compound & space group & system & lab value & theory & remark & result \\
\hline
SnTa & P213, cubic & - & - & DFT-PBEsol & - & formation energy per atom 0.0 eV per atom \\
TiSi4C5 & Cm, monoclinic & P_C center (site 3 of 5), 6.67% P doping & - & HISS & doubtful: the cell isn't fully relaxed & calculated max. energy gap near EF 2.314 eV; calculated highest occupied to lowest unoccupied eigenvalue gap 0.000 eV; net spin magnetisation per cell 0.250 Bohr magnetons; max. atomic spin moment ms 0.084 Bohr magnetons \\
Ta2NbW2Mo4 & C2/m & (100) surface, 12.8 Å film & - & PET-OMat-S (machine-learned potential) & - & γ_surf 3.1 J m⁻² \\
Zr2IBr5 & Amm2, orthorhombic & S_I center, 1 of 4 replaced & - & r²SCAN+D3(BJ) & - & a-axis length 6.274 Å; length of lattice vector b 11.69 Å; lattice parameter c 7.005 Å; average distance from the dopant site to its 2 nearest neighbors 2.433 Å; ΔV_atom/V_atom -1.870 % \\
As2Se3 & C2/m, monoclinic & Ti_As center (3-fold site), 1 of 12 replaced & undoped As2Se3 (amorphous): optical gap 1.8 eV (approximate) & rVV10 & - & calculated max. energy gap near EF 0.538 eV; calculated highest occupied to lowest unoccupied eigenvalue gap 0.000 eV \\
SnTiBa2O6 & Fm-3m, cubic & - & - & DFT-r2SCAN & - & atomic volume 13 Å³/atom \\
ZnCoFe & - & (110) film, thickness ≈ 10 Å, Ir substituted for the outermost Co & - & DFT-r2SCAN & - & net magnetic moment μ 1.3 μ_B/atom \\
Rb3NaBe2F8 & P-3m1 & neutral Rb vacancy (12-fold site), 28-atom cell, from the pure elements & - & r²SCAN+D4 & - & E_form 7.5 eV \\
Mg3Zn8Al & Cm & neutral Al-on-Mg antisite (next to 1 Al, 3 Mg and 12 Zn), 36-atom cell, from the pure elements & - & DFT-HSE06 & doubtful: it includes the strain energy of another functional's geometry & E_form 0.7 eV \\
MnMoV2 & Pmma, orthorhombic & - & - & DFT-r2SCAN & - & atomic volume 13 Å³/atom \\
Ga3Fe & P42/mnm, tetragonal & Ta_Fe center, 1 of 8 replaced & - & optB88-vdW & doubtful: the moment doesn't fit the electron count, so bands are partly filled on this k-mesh & net spin magnetisation per cell 0.631 Bohr magnetons; max. atomic spin moment ms 0.330 Bohr magnetons \\
Zr2BiO2 & I4/mmm & (101) surface, 7.1 Å film & - & DFT-PBEsol & - & γ_surf 1.2 J m⁻² \\
ZrHfIBr3Cl2 & P1, triclinic & - & - & r²SCAN+D3(BJ) & - & avg. distance from Br to its 2 NNs 2.687 Å \\
SnGaIr2Sr & P4/nmm, tetragonal & neutral C_i center, 30-atom simulation cell & - & DFT-HSE06 & - & density of states within about 0.4 eV of the Fermi energy 0.363 states/eV per atom \\
TiMoVO6 & P42nm & - & - & DFT-r2SCAN & - & calculated energy gap 0.0 eV \\
Lu3InS2O4 & P1 & - & - & DFT-PBEsol & doubtful: the cell and its end members may not have kept one structure & mixing enthalpy with respect to R-3 Lu3InO6 and R-3 Lu3InS6 109.1 meV per atom \\
NiRhRu4 & P3m1, trigonal & (11-20) face, d_slab = 8.0 Å & - & DFT-r2SCAN & - & density of states within about 0.2 eV of the Fermi energy 1.446 states/eV per atom \\
Cu4Ni3Co & Fmm2, orthorhombic & - & - & DFT-r2SCAN & - & density ρ 9.154 g/cm3; mean NN distance 2.438 Å; a-axis length 4.917 Å; length of lattice vector b 8.213 Å; lattice parameter c 8.790 Å; avg. distance from Ni to its 12 NNs 2.504 Å \\
Ga3AuPd2Mg3 & P-62m, hexagonal & neutral V_Ga center, relative to the pure elements, supercell of 27 atoms & - & SevenNet-0 (machine-learned potential) & - & E_form 0.9 eV \\
Zr8NO3 & C2/m, monoclinic & neutral O_i center, 36-atom simulation cell & - & DFT-r2SCAN & - & displacement d_max of the most displaced host atom 0.073 Å \\
Bi2Y2Ba2S & I4/mmm, tetragonal & (100) face, d_slab = 7.7 Å & - & PET-OMat-S (machine-learned potential) & - & γ_surf 0.5 J m⁻² \\
La4Zn3Ga & R-3m & - & - & DFT-PBEsol & - & formation energy per atom -0.4 eV per atom \\
AlSc5N6 & Pmmm, orthorhombic & neutral V_Al center, 48-atom simulation cell & - & HSE12s & doubtful: the moment doesn't fit the electron count, so bands are partly filled on this k-mesh & calculated max. energy gap near EF 0.957 eV; calculated highest occupied to lowest unoccupied eigenvalue gap 0.000 eV; net spin magnetisation per cell 2.25 Bohr magnetons; max. atomic spin moment ms 0.360 Bohr magnetons \\
PbGeSe3 & P2/m, monoclinic & - & - & PET-OMat-S (machine-learned potential) & doubtful: it includes the strain energy of another functional's geometry & formation energy per atom -0.2 eV per atom \\